compound	space group	case	experiment	method	result
trigonal Al3Ti5N3	No. 156	compare: mixture	-	GGA-PBEsol	V0 (PBEsol) 12.59 Å3/atom; E_f (PBEsol) -1.260 eV atom⁻¹
orthorhombic PbB2O4	No. 60	compare: mixture	PbB2O4 (phase not stated): formation enthalpy -1550 kJ/mol	GGA-PBEsol	V0 (PBEsol) 12.54 Å3/atom; E_f (PBEsol) -2.114 eV atom⁻¹
hexagonal In3Ta6C4	No. 187	compare: mixture	-	GGA-PBEsol	V0 (PBEsol) 14.57 Å3/atom; E_f (PBEsol) -0.507 eV atom⁻¹
TlZr2S4	P21/m	compare: mixture	-	GGA-PBEsol	V0 (PBEsol) 24.64 Å3/atom; E_f (PBEsol) -1.412 eV atom⁻¹
monoclinic Si4N5	No. 12	compare: mixture	-	GGA-PBEsol	V0 (PBEsol) 11.25 Å3/atom; E_f (PBEsol) -1.111 eV atom⁻¹
Lu14Si14O47	Cm	compare: mixture	-	GGA-PBEsol	V0 (PBEsol) 12.71 Å3/atom; E_f (PBEsol) -3.205 eV atom⁻¹
orthorhombic ScTlO3	No. 73	compare: mixture	-	GGA-PBEsol	V0 (PBEsol) 13.31 Å3/atom; E_f (PBEsol) -2.122 eV atom⁻¹
trigonal MnZnN2	No. 156	compare: mixture	-	GGA-PBEsol	V0 (PBEsol) 9.69 Å3/atom; E_f (PBEsol) -0.122 eV atom⁻¹; largest magnetic moment on any atom in GGA-PBEsol 2.41 μ_B